| compound | system | functional | remark | result |
|---|---|---|---|---|
| BH₃ adsorbate on a clean TiN(100) substrate | coverage 0.86 per nm², intact | r2SCAN+rVV10 | - | shortest bond from adsorbate B to surface Ti 2.51 Å; shortest bond from adsorbate H to surface Ti 2.02 Å; shortest bond from adsorbate B to surface N 1.54 Å; largest change in B-H bond length on adsorption 0.080 Å |
| aqueous cleavage of the Si-O bond of Si(CH3)3-OSi(OH)3 (a cluster model of a silylated oxide or low-k film) by water (helped by H2SO4) | 3 further explicit waters, etchant at 1 mol/L, its parts already together, direct path with no adduct | LC-ωPBE-D3(BJ)/SMD//B3LYP-D4 | this method missed its lab check | Gibbs energy barrier at 25 °C (largest rise from the reactants or any minimum reached first) 88.2 kJ/mol; log10 of the Eyring rate per bond in s⁻¹ (25 °C, 1 mol/L of preassociated etchant) -2.7 |